{"formula": "Mo2SSeTe2", "sg": "P3m1", "xc": "PBE+D3(BJ)", "a-axis length [Å]": 3.352, "length of lattice vector c [Å]": 12.98}
{"formula": "Co3Pt2Cu3", "sg": "P4mm", "xc": "DFT (PBEsol)", "a-axis length [Å]": 3.645, "length of lattice vector c [Å]": 7.262}
{"formula": "ZnCdTe2", "sg": "P-4m2", "case": "Bi substituting for Zn, 1 in 8", "xc": "DFT-LDA", "a-axis length [Å]": 4.486, "length of lattice vector c [Å]": 6.152, "⟨d⟩ from the doped site to its 4 NNs [Å]": 3.021, "relative variation of the volume per atom [%]": 3.109}
{"formula": "MoPtNi", "sg": "Imm2", "xc": "DFT (PBEsol)", "a-axis length [Å]": 2.696, "b lattice parameter [Å]": 3.756, "length of lattice vector c [Å]": 7.983, "density [g/cm^3]": 14.37, "mean NN distance [Å]": 2.620, "minimum interatomic distance [Å]": 2.613}
{"formula": "ordered PtGe0.5Si0.5", "sg": "Pmc21", "xc": "DFT (PBEsol)", "a-axis length [Å]": 3.654, "b lattice parameter [Å]": 6.005, "length of lattice vector c [Å]": 5.653, "density [g/cm^3]": 13.14, "mean NN distance [Å]": 2.434, "minimum interatomic distance [Å]": 2.395}
{"formula": "La4Se3S", "sg": "Pm-3m", "case": "Cl substituting for S, 1 in 4", "xc": "DFT (PBE)", "a-axis length [Å]": 6.062, "⟨d⟩ from the doped site to its 6 NNs [Å]": 3.187, "relative variation of the volume per atom [%]": 0.357}
{"formula": "SnPt2Se6", "sg": "C2/m", "case": "Br atom occupying a Se lattice site (Br_Se) (next to 3 Pt), 1/18 substitution", "xc": "PBE+D3(BJ)", "a-axis length [Å]": 11.46, "b lattice parameter [Å]": 3.775, "length of lattice vector c [Å]": 10.22, "⟨d⟩ from the doped site to its 3 NNs [Å]": 2.675, "relative variation of the volume per atom [%]": 0.454}
{"formula": "Mg2AsH", "sg": "P4/mmm", "case": "Ge atom occupying an As lattice site (Ge_As), 1/8 substitution", "xc": "DFT (PBEsol)", "a-axis length [Å]": 4.257, "length of lattice vector c [Å]": 3.560, "⟨d⟩ from the doped site to its 8 NNs [Å]": 2.756, "relative variation of the volume per atom [%]": 0.305}
{"formula": "MoVS2Te2", "sg": "P-6m2", "case": "In substituting for Mo, 1 in 4", "xc": "PBE+D3(BJ)", "a-axis length [Å]": 3.389, "length of lattice vector c [Å]": 12.54, "⟨d⟩ from the doped site to its 6 NNs [Å]": 2.599, "relative variation of the volume per atom [%]": 3.684}
{"formula": "MoCrC2", "sg": "P-3m1", "xc": "DFT (PBEsol)", "a-axis length [Å]": 2.805, "length of lattice vector c [Å]": 5.431, "density [g/cm^3]": 7.716, "mean NN distance [Å]": 2.083, "minimum interatomic distance [Å]": 2.050}
{"formula": "TiSi2", "case": "thin film exposing the (001) face, ≈7-Å-thick layer", "xc": "DFT (PBEsol)", "a-axis length [Å]": 3.522, "b lattice parameter [Å]": 13.37, "mean NN distance [Å]": 2.458, "thickness t measured between outermost atomic centres [Å]": 5.544}
{"formula": "Sn5C4Ge", "sg": "Cm", "xc": "r2SCAN+rVV10", "a-axis length [Å]": 6.362, "b lattice parameter [Å]": 3.673, "length of lattice vector c [Å]": 15.57}
{"formula": "ordered Ga0.5Al0.5N", "sg": "P3m1", "xc": "DFT (PBEsol)", "a-axis length [Å]": 3.148, "length of lattice vector c [Å]": 5.100, "density [g/cm^3]": 4.732, "mean NN distance [Å]": 1.910, "mean Ga–neighbor distance (4 nearest neighbors) [Å]": 1.941}
{"formula": "CdZn2S2Se", "sg": "Imm2", "xc": "DFT (PBE)", "a-axis length [Å]": 3.992, "b lattice parameter [Å]": 4.021, "length of lattice vector c [Å]": 17.22, "density [g/cm^3]": 4.641, "mean NN distance [Å]": 2.424, "minimum interatomic distance [Å]": 2.378}
{"formula": "Ti2CN", "sg": "P4/mmm", "case": "O substituting for N, 10% O", "xc": "DFT (PBE)", "a-axis length [Å]": 3.036, "length of lattice vector c [Å]": 4.290, "⟨d⟩ from the doped site to its 6 NNs [Å]": 2.228, "relative variation of the volume per atom [%]": 0.232}
{"formula": "ordered Mg0.8Zn0.2O", "sg": "C2/m", "case": "F atom occupying an O lattice site (F_O) (next to 4 Mg and 2 Zn), 1/15 substitution", "xc": "DFT (PBE)", "a-axis length [Å]": 10.14, "b lattice parameter [Å]": 3.042, "length of lattice vector c [Å]": 7.495, "⟨d⟩ from the doped site to its 6 NNs [Å]": 2.272, "relative variation of the volume per atom [%]": 2.975}